| formula | space group | system | method | remark | result | measured |
|---|---|---|---|---|---|---|
| LaFeAl4 | Pmma | - | DFT-r2SCAN | - | V/N 18.5 Å^3/atom | - |
| LiY2Ti2O5S2 | Immm | - | DFT-r2SCAN | the magnetic order is undecided | net magnetization 0.07 μB/atom | - |
| Mg8V5O16 | P1 | - | Meep, on r²SCAN with the gap of HSE06 | - | WGP ER (λ = 248 nm) 7.7 dB; wire-grid transmission for the passed polarisation at 248 nm 73 % | - |
| SmScSe3 | Cmcm | - | DFT-HSE06 | 4f levels left out | theoretical band gap 0.86 eV | - |
| wülfingite (Zn(OH)2) | - | - | DFT-HSE06 | - | κph(300 K) along a from HSE06 Boltzmann transport calculations 6.15 W/m·K; lattice thermal conductivity κb at 300 K from HSE06 BTE calculations 6.14 W/m·K; lattice thermal cond. κ_latt ∥ c (T = 300 K, HSE06, Boltzmann eq.) 7.25 W/m·K; phonon mean free path at 50% cumulative lattice thermal conductivity at 300 K (BTE, HSE06) 65.9 nm; mean lattice contribution to the thermal conductivity at 300 K with all elements monoisotopic (Boltzmann equation, HSE06) 6.64 W/m·K; fractional four-phonon scattering rate Γ4/Γ_tot of heat-carrying phonons at 300 K from the HSE06 Boltzmann transport equation (BTE) 15.0 % | - |
| tetragonal Ru2Si3 | P-4c2 | - | DFT-HSE06 | - | theoretical band gap 0.87 eV | band gap 0.44 eV (tetragonal, high-temperature phase, above 1200 K, high-temperature resistivity) |
| CaCu2O4 | I41/a | - | r²SCAN+rVV10 | - | net magnetization 0.00 μB/atom | - |
| NbFe3Ni12 | P4/mmm | - | DFT-r2SCAN | - | V/N 11.2 Å^3/atom | - |
| ScGe | Cmcm | - | a learned potential, quasi-harmonic to first order, on a structure that the potential relaxed and DFT didn't | - | MLIP-predicted CLTE at T = 300 K, averaged over the three axes 11.4 ppm/°C; linear thermal expansivity α averaged over 300–1000 K with a machine-learned force field 12.0 ppm/°C; MLIP-predicted mode-averaged Gruneisen parameter at T = 300 K 1.61; αV KT (300 K, ML potential) 3.29 MPa/K; αa(300 K) from a machine-learned interatomic potential 9.9 ppm/°C; b-axis CTE at 300 K (ML potential) 12.1 ppm/°C | - |
| Sr3Ga4O9 | P-1 | (001) facet | DFT-r2SCAN | - | surface formation energy 0.94 J m⁻² | - |
| Ti5Au2C3 | R-3m | - | DFT-r2SCAN | - | modulus of rigidity 78 GPa; elastic modulus 206 GPa | - |
| CuHg2BSe4 | I-42m | - | r²SCAN+rVV10 | - | modulus of rigidity 20 GPa; elastic modulus 54 GPa | - |
| Hf5Sn3O | P63/mcm | - | DFT-r2SCAN | - | ρ_calc 12.26 g/cm³; ΔE vs. competing phases 65 meV per atom; E_coh per atom 5.87 eV atom⁻¹; total density of states (TDOS) at EF 0.48 per eV per atom | - |
| CaSc2Te4 | C2/m | - | r²SCAN+rVV10, harmonic | - | lowest Γ-point optical phonon frequency (r2SCAN, negative if imaginary) 70 1/cm; highest optical phonon frequency at the Gamma point calculated with r2SCAN without LO/TO splitting 256 1/cm; lowest cell-doubling phonon frequency (r2SCAN, negative if imaginary) 34 1/cm; largest imaginary phonon frequency (r2SCAN, given as negative, 0 if none) 0 1/cm; phonon cutoff frequency from r2SCAN 264 1/cm; average phonon frequency ⟨ω⟩ calculated with r2SCAN 132 1/cm | - |
| Cu4HfTe4 | P-43m | - | DFT-r2SCAN | - | net magnetization 0.00 μB/atom | - |
| Ca3Ag2Zn2P4 | P-3m1 | - | Boltzmann equation in r²SCAN | without scattering by electrons | κL,max/κL,min at 300 K (r2SCAN, BTE) 1.77; 300 K lattice thermal conductivity (LTC) in the lowest-κ direction from r2SCAN Boltzmann transport calculations 1.45 W/m·K; average κL (r2SCAN, 300 K) 2.19 W/m·K | - |
| Y2ZrO5 | P21/c | (013) surface | DFT-r2SCAN | - | surface formation energy 1.10 J m⁻² | - |
| CaAu | Cmcm | - | r²SCAN+rVV10 | - | ρ_calc 7.95 g/cm³; ΔE vs. competing phases -41 meV per atom; E_coh per atom 3.82 eV atom⁻¹; total density of states (TDOS) at EF 0.63 per eV per atom | - |
| Ti2Nb2C3 | R-3m | - | DFT-PBEsol | - | modulus of rigidity 136 GPa; elastic modulus 345 GPa | - |
| LaSbS3 | P21/c | - | r²SCAN+rVV10 | without LO-TO splitting | highest optical phonon frequency at Γ 364 1/cm | - |
| NaInS2 | R-3m | - | perturbation theory (r²SCAN) | - | electronic contribution to the dielectric constant as entered in AMSET 5.3 | - |
| BaSI | Immm | - | r²SCAN+rVV10 | - | modulus of rigidity 8 GPa; elastic modulus 21 GPa | - |
| Bi3Te4 | R-3m | - | r²SCAN, with independent particles | - | imaginary refractive index k of the film at 193 nm 0.94; real part of the film's complex refractive index at 193 nm 1.47 | - |
| Y2ReAl3 | R-3m | spin-orbit: if heavy | Eliashberg theory (on r²SCAN's linear response, with PBEsol's spin-orbit correction) | - | r2SCAN superconducting transition temperature from isotropic Eliashberg theory including any spin-orbit correction 1.7 K; r2SCAN superconducting critical temperature from the anisotropic Eliashberg equations with any spin–orbit coupling (SOC) correction applied 1.8 K; r2SCAN e-ph coupling parameter λ (incl. SOC correction, if any) 0.56; logarithmic average phonon frequency ω_log in r2SCAN, including any spin-orbit correction 14.0 meV; linear specific heat coefficient γel (r2SCAN, incl. any SOC correction) 12.05 mJ/(mol K²); clean-limit London penetration depth (r2SCAN, with any spin-orbit correction) 63 nm | - |
| In4As3Se | I-42m | - | r²SCAN+rVV10 | - | V/N 29.5 Å^3/atom | - |
| Ra2Y2O5 | Pbam | - | DFT-r2SCAN | - | E_f -3.27 eV atom⁻¹ | - |
| Ag7Cd | Fm-3m | - | DFT-r2SCAN | - | modulus of rigidity 16 GPa; elastic modulus 46 GPa | - |
| P4S3 | Pnma | (120) surface | r²SCAN+rVV10 | - | surface formation energy 0.16 J m⁻² | - |
| MoBr2Cl3 | P-1 | - | r²SCAN+U+rVV10 with independent particles and r²SCAN+U+rVV10's gap | - | spread in the absorption edge across light polarizations 0.14 eV; IPA optical dielectric constant 8.91 | - |
| anti-PbCl2-type Cs2Se | - | - | HSE06+D3 | - | theoretical band gap 3.03 eV | - |
| NdMgCu4 | F-43m | - | r²SCAN, for the best-conducting or the mean polarisation | - | lowest plasmon energy ħω_p (highest-conductivity or averaged polarization) 12.48 eV | - |
| ZrPdGe | Pnma | - | DFT-r2SCAN | - | V/N 17.1 Å^3/atom | - |